With r2SCAN with spin-orbit coupling, ΔSCF scaled to measurement, we obtain for rhombohedral KScO2 (potassium scandium oxide) (R-3m) (ion: Bi3+) a Bi³⁺ A-band absorption energy of 3.35 eV and a Bi³⁺ emission band position of 3.08 eV.